DFT results

| crystal | system | functional | remark | initial-state contribution to the Ga 1s binding energy shift from the average over Ga atoms in the defect-free film [eV] | Ga 1s binding energy shift in the initial-state approximation, relative to the same atom without the defect [eV] |
|---|---|---|---|---|---|
| InGaZnO4 in the amorphous state | Ga atom (bonded to 4 O; 3.04 Å from the defect) at interstitial H (charge +1; as a hydroxyl; nearest metals Ga at 2.5 Å, Zn at 2.5 Å, Zn at 2.5 Å, Zn at 2.6 Å and Ga at 3.0 Å) | DFT-r2SCAN | not checked against measurements; a learned potential made the glass; without the cell's charged background, about 0.2 eV higher per unit of positive charge; with the core hole its sign may differ | 0.22 | 0.12 |